When GeNb8 [Fmmm] is calculated with r2SCAN meta-GGA, the mean Bader charge (Nb) is 0.13 e and the mean Bader charge (Ge) is -1.05 e.

When Y4IrTe2S [P2/m] is calculated with r²SCAN+rVV10, the mean Bader charge (Y) is 1.73 e, the mean Bader charge (Ir) is -2.54 e, the mean Bader charge (Te) is -1.39 e and the mean Bader charge (S) is -1.61 e.

When Cl3Cu2 [Cc] is calculated with r²SCAN+U, the mean Bader charge (Cu) is 0.82 e and the mean Bader charge (Cl) is -0.55 e.

We ran r²SCAN+U on Cs2Mn3PuF12 [C2/m] and found that its mean Bader charge (Cs) is 0.95 e, its mean Bader charge (Mn) is 1.76 e, its mean Bader charge (Pu) is 2.47 e and its mean Bader charge (F) is -0.80 e.

We ran r2SCAN meta-GGA on Sc4RuZn3 [P4/mmm] and found that its mean Bader charge (Sc) is 1.47 e, its mean Bader charge (Ru) is -1.85 e and its mean Bader charge (Zn) is -1.34 e.

When InRu4Zr3 [R-3m] is calculated with r2SCAN meta-GGA, the mean Bader charge (Zr) is 1.57 e, the mean Bader charge (Ru) is -1.26 e and the mean Bader charge (In) is 0.31 e.

We ran r²SCAN+rVV10 on Te4Ti3 [C2/m] and found that its mean Bader charge (Ti) is 1.35 e and its mean Bader charge (Te) is -1.01 e.

We ran r²SCAN+rVV10 on MnTe3V [P21/m] and found that its mean Bader charge (Mn) is 0.92 e, its mean Bader charge (V) is 1.11 e and its mean Bader charge (Te) is -0.68 e.

We ran r2SCAN meta-GGA on LiO12Te2V3 [P-1] and found that its mean Bader charge (Li) is 0.92 e, its mean Bader charge (V) is 2.32 e, its mean Bader charge (Te) is 2.48 e and its mean Bader charge (O) is -1.07 e.

When CuPd6Zr [P4/mmm] is calculated with r2SCAN meta-GGA, the mean Bader charge (Zr) is 1.83 e, the mean Bader charge (Pd) is -0.35 e and the mean Bader charge (Cu) is 0.28 e.

When Ta5Nb4Sn2 [P-1] is calculated with r2SCAN meta-GGA, the mean Bader charge (Ta) is 0.07 e, the mean Bader charge (Nb) is 0.23 e and the mean Bader charge (Sn) is -0.63 e.

We ran r2SCAN meta-GGA on Co2Ga2Sn [P-3m1] and found that its mean Bader charge (Co) is -0.42 e, its mean Bader charge (Ga) is 0.24 e and its mean Bader charge (Sn) is 0.35 e.

We ran r2SCAN meta-GGA on Bi2RhTi6 [P-62m] and found that its mean Bader charge (Ti) is 1.02 e, its mean Bader charge (Rh) is -2.69 e and its mean Bader charge (Bi) is -1.70 e.

When CuIr4P3Y2 [P-4m2] is calculated with r2SCAN meta-GGA, the mean Bader charge (Y) is 1.82 e, the mean Bader charge (Ir) is -0.77 e, the mean Bader charge (Cu) is 0.12 e and the mean Bader charge (P) is -0.23 e.

When C17H26N2O9 [P1] is calculated with r²SCAN+rVV10, the mean Bader charge (C) is 0.63 e, the mean Bader charge (H) is 0.10 e, the mean Bader charge (O) is -1.20 e and the mean Bader charge (N) is -1.22 e.

When Al5Sr3 [P63/mmc] is calculated with r2SCAN meta-GGA, the mean Bader charge (Sr) is 1.25 e and the mean Bader charge (Al) is -0.75 e.

We ran r2SCAN meta-GGA on Ag7BaF12 [Im-3] and found that its mean Bader charge (Ag) is 0.99 e, its mean Bader charge (Ba) is 1.74 e and its mean Bader charge (F) is -0.72 e.

When CdReO4F [C2/m] is calculated with r2SCAN meta-GGA, the mean Bader charge (Cd) is 1.51 e, the mean Bader charge (Re) is 2.97 e, the mean Bader charge (O) is -0.93 e and the mean Bader charge (F) is -0.76 e.

When CoPRu [F-43m] is calculated with r2SCAN meta-GGA, the mean Bader charge (Co) is 0.26 e, the mean Bader charge (Ru) is 0.00 e and the mean Bader charge (P) is -0.26 e.

We ran r2SCAN meta-GGA on Al2La3O9Rh [P-3m1] and found that its mean Bader charge (La) is 2.15 e, its mean Bader charge (Al) is 2.60 e, its mean Bader charge (Rh) is 1.38 e and its mean Bader charge (O) is -1.45 e.

When Bi3Ca3Rh2 [Cmcm] is calculated with r²SCAN+rVV10, the mean Bader charge (Ca) is 1.38 e, the mean Bader charge (Rh) is -1.07 e and the mean Bader charge (Bi) is -0.66 e.

We ran r2SCAN meta-GGA on Hf4N6Y [Cmcm] and found that its mean Bader charge (Y) is 2.02 e, its mean Bader charge (Hf) is 2.29 e and its mean Bader charge (N) is -1.87 e.

We ran r2SCAN meta-GGA on Ge4Pt3Sr2Zn [P-4m2] and found that its mean Bader charge (Sr) is 1.41 e, its mean Bader charge (Pt) is -1.16 e, its mean Bader charge (Zn) is 0.20 e and its mean Bader charge (Ge) is 0.11 e.

When AlAu4Ba2Zn3 [P-4m2] is calculated with r2SCAN meta-GGA, the mean Bader charge (Ba) is 1.32 e, the mean Bader charge (Au) is -1.22 e, the mean Bader charge (Zn) is 0.30 e and the mean Bader charge (Al) is 1.35 e.